Calculations on YSc3Au2 in Pmc21 with r²SCAN yield a D(E_F) with spin-orbit interaction of 0.57 per eV per atom.
With r²SCAN, we obtain for the Sc-Zr compound Sc₁₃Zr₃ in Amm2 a DOS at the Fermi level of 0.84 per eV per atom.
With HSE, we obtain for TlYCl₄ (thallium yttrium chloride) in C2/c a calculated minimum direct band gap of 5.07 eV, a calculated band gap with SOC of 4.85 eV and a calculated min. direct gap (incl. SOC) of 4.91 eV.
With r2SCAN+rVV10, we obtain for Ge(SO₄)₂ in C2/m a stiffness coefficient c11 of 20.5 GPa, a stiffness coefficient c12 of 15.3 GPa, a stiffness coefficient c13 of 7.1 GPa, a stiffness coefficient c22 of 19.6 GPa, a stiffness coefficient c23 of 14.4 GPa and a stiffness coefficient c33 of 201 GPa.
With r²SCAN, we obtain for SrRuN3 in P2/m a stiffness coefficient c46 of -5.7 GPa.
Calculations on Y₃CuTe₂ (yttrium copper telluride) in C2/m with r2SCAN+rVV10 yield a stiffness coefficient c11 of 96.8 GPa, a stiffness coefficient c12 of 41.4 GPa, a stiffness coefficient c13 of 49.0 GPa, a stiffness coefficient c22 of 94.3 GPa, a stiffness coefficient c23 of 51.0 GPa and a stiffness coefficient c33 of 92.0 GPa.
With r2SCAN+rVV10, we obtain for Na₂InPuBr₆ (sodium indium plutonium bromide) in R3 an energy separation to the next valence band of the same spin of 0.09 eV and an energy offset to the valence-band maximum of the other spin channel of 0.44 eV.
Calculations on hexagonal K₂MnF₆ with r2SCAN+U yield an EFG tensor eigenvalue V_zz for Mn of 0.22 ×10²¹ V/m², a η of the EFG at Mn of 0.00, a magnitude of e²qQ/h at the Mn site of 1.75 MHz and a maximum manganese nuclear quadrupole resonance (NQR) frequency of 0.524 MHz.
With r2SCAN+U, we obtain for Ba4Y2Cu5PdO14 in Pmmm a saturation magnetization of 0.034 T and a spin polarization of the density of states at the Fermi level of -40 %.
Calculations on La8CN3 in C2/m with r2SCAN+rVV10 yield a nitrogen 2p occupation number per atom of 3.8 and a nitrogen 2p band centre (filled states only, Fermi level at zero) of -3.30 eV.
Calculations on Sn₃As₂Te₆ in P3̄ with r2SCAN+rVV10 yield a mean net atomic charge of Sn from Bader analysis of 0.73 e, a mean net atomic charge of As from Bader analysis of 0.08 e and a mean net atomic charge of Te from Bader analysis of -0.39 e.
With HSE, we obtain for CoRhS₄ (cobalt rhodium sulfide) in P2₁/c a calculated bandgap E_g for a single spin orientation of 1.50 eV.
With r²SCAN, we obtain for Ba₃Ga₂(HPO₃)₆ in R3̄ an EFG tensor eigenvalue V_zz for Ba of -10.5 ×10²¹ V/m², a η of the EFG at Ba of 0.80, a magnitude of e²qQ/h at the Ba site of 59.9 MHz and a maximum barium nuclear quadrupole resonance (NQR) frequency of 33.0 MHz.
With r²SCAN, we obtain for the Ag-Au-Zn compound AgAu₆Zn₆ in P6/mmm an interband part of Im ε(ω) at a photon energy of 3 eV of 8.8 and an interband part of Im ε(ω) at a photon energy of 5 eV of 4.0.
Calculations on PuNb₂O₈ (plutonium niobium oxide) in C2/m with r2SCAN+U yield a net spin moment of 0.18 μB/atom.
Calculations on PaTcH5 in Immm with r²SCAN yield an interband ε_2 averaged over 800–2500 nm of 16.
With r2SCAN+U, we obtain for Ca₂CrTaO₆ (calcium chromium tantalum oxide) in I4/m an ab-plane effective electron mass of 0.46 m₀.
Calculations on Na₂LiI₃ (sodium lithium iodide) in Immm with r2SCAN shifted to the HSE06 gap + SOC yield a long-wavelength index of refraction of 1.90, an electronic contribution to the dielectric constant of 3.61, an index of refraction n for 589 nm light of 1.95, an optical anisotropy Δn in the long-wavelength limit of 0.001, a Δn at 589 nm of 0.002 and an Abbe number V_d of 24.
Calculations on the La-Rh-Cu compound La₄RhCu in P2₁/m with r²SCAN (remark: metallic, and in good metals electrons carry most of the heat) yield a B/G of 2.40, a longitudinal wave velocity of 2.88 km s⁻¹, a transverse wave speed c_T of 1.49 km s⁻¹, an average elastic wave velocity v_m of 1.67 km s⁻¹, a Debye temperature T_D of 160 K and a lower limit of lattice thermal conductivity of 0.34 W m⁻¹ K⁻¹.
With r2SCAN+rVV10 shifted to the HSE06 gap, we obtain for K₄FeP₂S₈ in P1̄ a long-wavelength index of refraction of 1.99, an electronic contribution to the dielectric constant of 3.96, an index of refraction n for 589 nm light of 2.05, an optical anisotropy Δn in the long-wavelength limit of 0.190, a Δn at 589 nm of 0.222 and an Abbe number V_d of 22.
Calculations on C9H11NOS in P-1 with r2SCAN + SOC yield a VB spin splitting of 0.00 meV, a valence-band linear Rashba/Dresselhaus spin-splitting coefficient of 0.00 eV Å, a conduction-band spin splitting of 0.00 meV and a k-linear conduction-band spin-splitting coefficient of 0.00 eV Å.
With r²SCAN, we obtain for SmYb₄O(BO₃)₃ in Cm (remark: 4f levels left out) an energy above the ground-state hull of 49 meV atom⁻¹, a volumetric mass density of 7.50 g/cm^3 and a formation energy per atom including spin-orbit coupling of -3.119 eV per atom.
Calculations on Ba₂MgF₆ (barium magnesium fluoride) in P2₁/c with r²SCAN yield an energy above the ground-state hull of 51 meV atom⁻¹, a cohesion energy of 5.25 eV per atom and a volumetric mass density of 4.48 g/cm^3.
With r²SCAN, we obtain for the Rh-Cu compound Rh₃Cu₅ in R3̄m an ε′(633 nm) of -16 and an imaginary part of the dielectric constant at a wavelength of 633 nm of 22.
With r2SCAN + SOC, we obtain for Ag4I2BrCl in I-42m a VB spin splitting of 220 meV and a conduction-band spin splitting of 0.00 meV.
Calculations on 3R-WSe₂ with r2SCAN+rVV10 yield an effective mass of electrons of 0.56 m₀.
With r²SCAN, we obtain for HfTiSbP in P6₃mc a V/N of 19.3 Å³/atom.
Calculations on the Ba-Pt-Ag compound Ba₆PtAg₂ in P2₁/c with r²SCAN yield a stiffness coefficient c11 of 24.1 GPa, a stiffness coefficient c12 of 9.9 GPa, a stiffness coefficient c13 of 8.5 GPa, a stiffness coefficient c22 of 27.4 GPa, a stiffness coefficient c23 of 12.2 GPa and a stiffness coefficient c33 of 19.7 GPa.
With r2SCAN shifted to the HSE06 gap, we obtain for TeO3 in P6322 a calculated absorption onset energy minus bandgap of 0.28 eV, a direct absorption onset at α = 10 μm⁻¹ of 4.21 eV, a direct contribution to the absorption coefficient at 589 nm of 0.33 per μm and a photovoltaic efficiency limit of a 0.5 μm film from direct optical transitions of 16.7 %.
Calculations on TiOF₂ in C222₁ with r2SCAN+rVV10 yield an EFG tensor eigenvalue V_zz for Ti of -3.94 ×10²¹ V/m², a η of the EFG at Ti of 0.51, a magnitude of e²qQ/h at the Ti site of 23.5 MHz and a maximum titanium nuclear quadrupole resonance (NQR) frequency of 4.91 MHz.
Calculations on MgPuI₆ (magnesium plutonium iodide) in P3̄1m with r2SCAN+rVV10 yield a net spin moment of 0.00 μB/atom.
With r²SCAN, we obtain for Pd₄CuGaAs (palladium copper gallium arsenide) in P4/mmm a palladium 4d occupation number per atom of 9.2, a palladium 4d band centre (filled states only, Fermi level at zero) of -3.63 eV, a copper 3d occupation number per atom of 9.7, a copper 3d band centre (filled states only, Fermi level at zero) of -3.02 eV, a gallium 4s occupation number per atom of 1.2 and a gallium 4s band centre (filled states only, Fermi level at zero) of -7.38 eV.